crystal  system  functional  remark  transition level above valence band of 4H-SiC (+1/0) [eV]
interstitial O near the interface of SiO2 on 4H-SiC(11-20)  3.5 Å into the amorphous SiO2 from interface 1, bonded to 1 O + 1 Si at charge +1, bonded to 2 Si at charge -2  r2SCAN  one site in one model; one charge is only metastable; not converged with the cell's size; the same calculation in HSE06 missed its lab check  -1.51